Computed values

Crystal  Space group  System  Method  Remark  Result
fcc Au  -  ε_[110] = -1.2%, uniaxial  MS1  -  density of states N(E) averaged over approximately EF ± 0.2 eV 0.281 states/eV per atom; average band velocity magnitude at EF 13.51 10⁵ m/s
Li2SiWO6  R-3  R-3 order with 0% unlike pairs  HSE06  doubtful: it includes the strain energy of another functional's geometry  ΔE vs. R3 order 192.8 meV atom⁻¹